Computed values

Task: estimate the r2SCAN meta-GGA result for NaVO₂(OH)₂ (C2, monoclinic).
Answer: ρ_calc 2.50 g/cm3 and atomisation energy per atom 4.61 eV/atom

Task: estimate the vdW-DF3-opt2 result for TiTeS (P3m1).
Answer: ρ_calc 5.07 g/cm3 and N(E_F) 0.448 per eV per atom

Q: What does r2SCAN+rVV10 give for CuTeSCl (P21/c)?
A: The ρ_calc is 4.49 g/cm3, the ΔE vs. competing phases is 7 meV atom⁻¹ and the atomisation energy per atom is 3.15 eV/atom.

Q: What does r2SCAN+rVV10 give for CsLaS2 (R-3m)?
A: The ρ_calc is 4.32 g/cm3, the ΔE vs. competing phases is -128 meV atom⁻¹ and the atomisation energy per atom is 4.98 eV/atom.

Task: estimate the r2SCAN+U result for Tl₃CoF₆ (R-3m, rhombohedral).
Answer: ρ_calc 6.92 g/cm3 and ΔE vs. competing phases 48 meV atom⁻¹

Task: estimate the r2SCAN meta-GGA result for Li₃Si (P6₃/mmc, hexagonal).
Answer: ρ_calc 1.32 g/cm3, ΔE vs. competing phases 138 meV atom⁻¹, atomisation energy per atom 2.48 eV/atom and N(E_F) 0.38 per eV per atom

Task: estimate the r2SCAN meta-GGA result for LiCaAl₂ (R-3m, rhombohedral).
Answer: ρ_calc 2.03 g/cm3, ΔE vs. competing phases 26 meV atom⁻¹, atomisation energy per atom 2.96 eV/atom and N(E_F) 0.43 per eV per atom

Task: estimate the r2SCAN+rVV10 result for Na₂LiAlF₆ (R3, rhombohedral).
Answer: ρ_calc 2.93 g/cm3, ΔE vs. competing phases 33 meV atom⁻¹ and atomisation energy per atom 4.73 eV/atom